{"formula": "MnBaSi", "sg": "P4/nmm, #129", "xc": "r2SCAN+rVV10", "net magnetic moment μ [Bohr magnetons per atom]": 0.0}
{"formula": "ordered Zr0.75Ti0.25O2", "sg": "I-42m, #121", "case": "Ti_{i} defect", "xc": "r2SCAN with HSE06 band edges", "remark": "further charges may be stable", "ZPL energy for hole capture by the +3 charge state [eV]": 3.28, "relaxation energy for hole capture in charge state +3 [eV]": 1.43, "average phonon energy for hole capture in charge state +3 [meV]": 66, "classical energy barrier for hole capture by multiphonon emission at charge +3 [eV]": 0.60, "peak photon energy emitted if hole capture by the +3 charge state is radiative [eV]": 1.86, "luminescence band width at 300 K for capture of a hole by the defect with charge +3 [eV]": 0.78}
{"formula": "Ba10Al3Ge7", "sg": "P63/mcm", "case": "(10-10) surface, ending in 2 Ge over 2 Ba", "xc": "r2SCAN", "specific surface energy [J/m²]": 0.6}
{"formula": "monoclinic HfO2", "case": "F_{O}-Sr_{Hf}", "xc": "HSE06", "remark": "the host may rearrange around F_O–Sr_Hf(+2); a lower state of F_O–Sr_Hf(+2) may be missing; the host may rearrange around F_O–Sr_Hf(+1)", "ε(2+/+) − E_v [eV]": 0.35, "E_c − ε(2+/+) [eV]": 5.33}